First-principles data

## rock-salt GaN, +0.75% biaxial strain in the (110) plane
hybrid DFT (HSE06) results
calculated band gap: 1.8 eV
expt.: unstrained GaN (P63mc): band gap = 3.39 eV (bulk)

## CdLa3O4 (R-3m), on the lattice of Cm3CdO4
DFT (r2SCAN) results
calculated band gap: 0.0 eV

## CSi4 (Imm2)
vdW-DF-C09 results
calculated band gap: 0.0 eV
expt.: Si0.8C0.2 (alloy, amorphous): band gap = 2.0 eV (film, plasma-deposited from SiH4 and C2H4)

## Mg3Cd3SSe5 (P3m1)
hybrid DFT (HSE06) results
calculated band gap: 2.1 eV